{"compound": "clean (111) surface of copper", "system": "surface Cu atom (bonded to 9 Cu, and to N of the adsorbate; 0.3 Å above the adsorbate-free surface's top heavy atom; one of 2 alike) beside intact adsorbed Zr(NEtMe)4, surface coverage 0.67 nm⁻²", "method": "r2SCAN ΔSCF on r2SCAN+rVV10 geometries", "remark": "its lab check passed, but had no case like this", "Cu 2p3/2 BE (vs. E_F, one-point calibration to experiment) [eV]": 932.56, "Cu 2p3/2 CLS relative to the substrate component [eV]": -0.24, "Cu 2p3/2 CLS in the initial-state approximation, relative to the substrate peak [eV]": -0.20, "Cu 2p3/2 final-state shift vs. the substrate line [eV]": -0.04}
{"compound": "cuprite (cuprous oxide)", "system": "complex formed by Cl incorporated on the O sublattice and an interstitial H atom (Cl_O–H_i), charge 0, C1 symmetry, local vibrational mode: the 2nd highest of 3", "method": "r2SCAN meta-GGA", "remark": "the structure may be metastable in r2SCAN; may depend on the cell's size and k-points", "mode kinetic energy fraction on the defect H": 0.99, "tilt of the defect H atom's oscillation direction away from ⟨110⟩ [deg]": 5}
{"compound": "wurtzite Zn0.67Mg0.33O with gallium substituted on 8.33% of cation sites and a compensating cation-vacancy concentration of 4.17% of cation sites", "system": "cell and ions relaxed to zero stress, single Zn26Mg16Ga4O48 SQS cell", "method": "r2SCAN meta-GGA", "remark": "the same calculation in r2SCAN+rVV10 missed its lab check", "ε_∞ perpendicular to c": 3.55, "extraordinary component of the high-frequency dielectric tensor, E ∥ c": 3.61}
{"compound": "gas-phase oxidative addition Mo(EtCp)2 + SiH4 → MoH(EtCp)2(SiH3)", "method": "transition-state theory with Eckart tunneling on r2SCAN-D4//ωB97X-D3(BJ)", "remark": "the same calculation in ωB97M-V missed its lab check on rates; spin-contaminated; needs a change of spin, so may be far slower; another path, which needs no crossing of spins, may set the rate; may be far slower at low pressure", "log10(k_∞/cm³ molecule⁻¹ s⁻¹) at 100 °C on the singlet surface": -19.3, "log10(k_∞/cm³ molecule⁻¹ s⁻¹) at 200 °C on the singlet surface": -18.1, "log10(k_∞/cm³ molecule⁻¹ s⁻¹) at 300 °C on the singlet surface": -17.2, "log10(k_∞/cm³ molecule⁻¹ s⁻¹) at 400 °C on the singlet surface": -16.6}
{"compound": "4H-SiC(0001), with one OH on each top Si atom", "system": "ordered monolayer of the aminosilane C12H29NSi (O-H* + R-SiMe2(NMe2) → O-SiMe2R* + HNMe2, R = octyl), 2.04 molecules per nm², 1 per cell", "method": "rev-vdW-DF2", "remark": "not checked against measurements; on the hexagonally stacked one of this polytype's two terraces", "reaction energy per molecule relative to the uncoated surface and gas-phase molecules (negative = favorable) [eV]": -0.81, "ΔE_rxn per unit area (vs uncoated surface + gas, negative if exothermic) [eV/nm²]": -1.7}
{"compound": "transition state in the aqueous cleavage of the Si-O bond of Si(SiH3)3-OH (a cluster model of silicon) by water (helped by H3PO4)", "system": "3 further explicit waters, etchant at 1 mol/L, direct path with no adduct; at this point: Si-O forms, Si-O breaks and 2 H transfers", "method": "ωB97M-V/SMD//B3LYP-D4", "bond order (Wiberg) of the Si–O linkage to the departing fragment": 0.51, "q_IAO(central Si) [e]": 0.42, "intrinsic atomic orbital (IAO) charge of the departing oxygen [e]": -0.74, "forming-bond Si–O Wiberg index": 0.16}
{"compound": "hydroxylated α-Al2O3 substrate, (0001) face, bridging OH site density 15.3 nm⁻²", "system": "reaction O-H* + (O)2TiCl2* → (O)3TiCl* + HCl (later ligand exchange; following O-H* + TiCl4 → O-TiCl3* + HCl and then O-H* + O-TiCl3* → (O)2TiCl2* + HCl; the grafted Ti is bonded to two O and one OH of the surface), A = 1.37 nm² per surface cell", "method": "r2SCAN+rVV10", "remark": "the saddle covers only part of the step", "Bader partial charge of the reacting titanium atom at the transition state [e]": 2.24, "Bader partial charge of the reacting chlorine atom at the transition state [e]": -0.74}
{"compound": "rhodium silicide", "space_group": "No. 62", "system": "C_i migration", "method": "r2SCAN meta-GGA", "remark": "not checked against measurements", "E_m along [100] (no ZPE) [eV]": 1.25, "migration energy E_m along [100] including zero-point energy [eV]": 1.21}